bare (-111) surface of monoclinic ZrO2, surface Zr atom (bonded to 6 O, and to Br of the adsorbate; 0.8 Å below the adsorbate-free surface's top heavy atom) beside reacted Br2 (split into Br (on Zr) and Br (on O and Zr)), coverage 0.75 × 10¹⁴ cm⁻² | r2SCAN ΔSCF on r2SCAN+rVV10 geometries (remark: its lab check passed, but had no case like this; its calibration, in a metal, may not carry over; other products may be lower; less sure for a transition metal in a compound) | Zr 3d5/2 binding energy (referenced to the vacuum level of the adsorbate-free surface, calibrated to one measured line) 186.63 eV